Calculated properties

AgAlS2 (11-20) in P3m1, trigonal (12.2 Å thick layer) was studied in GGA-PBEsol, where its surface formation energy equals 0.4 J/m^2.
Within GGA-PBEsol, the (11-20) surface of B2AsSb in P3m1 (7.1 Å film) (remark: doubtful: it includes the strain energy of another functional's geometry) is found to have a surface formation energy of 1.1 J/m^2.
Within PET-OMat-S (machine-learned potential), the (100) surface of YFeNiSi2 in I-4m2 (3.8 Å film) is found to have a surface formation energy of 1.8 J/m^2.
HgZnS2 (11-20) in P3m1, trigonal (5.9 Å thick layer) was studied in GGA-PBEsol, where its surface formation energy equals 0.3 J/m^2.